{"compound": "AuRu4Ti5", "space_group": "#123", "method": "DFT (r2SCAN)", "volume-normalized absorption cross section of a small nanosphere in water (400–700 nm) [μm²/μm³]": 7.9, "volume-normalized absorption cross section of a small nanosphere in water (700–1350 nm) [μm²/μm³]": 4.1}
{"compound": "AgF11Rh2", "space_group": "#140", "method": "DFT (r2SCAN)", "Pugh ratio (K/G)": 4.03, "longitudinal acoustic velocity [km s⁻¹]": 3.44, "shear wave velocity [km s⁻¹]": 1.49, "average sound speed v_avg [km s⁻¹]": 1.68, "Debye temperature TD [K]": 205, "lower limit of lattice thermal conductivity [W/(m·K)]": 0.60}